crystal	space group	method	ΔHf [eV/atom]
Al2Cd4PNO4	Cm	r2SCAN+D3(BJ)	-1.33
Ni2Co2AsP	Imma	r2SCAN+rVV10	-0.32